Simulation summary

crystal & symmetry & system & functional & density of states within about 0.2 eV of the Fermi level [states/eV per atom] & spin polarisation near the Fermi level [%] & largest spin moment on one atom [μB] \\
\hline
orthorhombic CoNiSi & Pnma & (110) face, film thickness 8.8 Å & r2SCAN meta-GGA & 0.442 & -21.75 & 1.568 \\